| compound | case | theory | remark | result |
|---|---|---|---|---|
| bare W(110) | reaction HfCp(NMe2)3 → Hf(C5H5)(NMe2)2* + NMe2* (HfCp(NMe2)3 = (cyclopentadienyl)tris(dimethylamido)hafnium) at a full inhibitor layer of 1,3-dimethylimidazol-2-ylidene (bound by IMe → C5H7N2* + ½ H2; 3.4 per nm²), 1.48 nm² cell, gas at 10 Pa | transition-state theory on rev-vdW-DF2//r2SCAN+rVV10 | not checked against measurements; from a constrained structure, not a true saddle; the inhibitors move aside, over an unknown barrier; with estimated vibrations | log10 of the rate constant from the adsorbed state in s⁻¹ at 250 °C -45.4 |
| a free-standing (100) film of 6 cation layers cut from non-polar orthorhombic (Pbcn) ZrO2 | indexed on a 5.0 × 5.6 × 5.2 Å cell, at -1.5% biaxial strain, bare | r2SCAN+rVV10 | not checked against measurements; the Pbcn crystal isn't quite a minimum; the film left that phase as it relaxed, and what it became depends on the search | surface excess stress per side of the slab, parallel to the 5.11 Å cell axis (negative if compressive) 0.21 N/m; half the slab's total excess 2D stress perpendicular to the 5.11 Å lattice vector (tensile positive) 5.22 N/m; magnitude of the excess shear force per unit length per face along the 5.11 Å cell edge 0.00 N/m |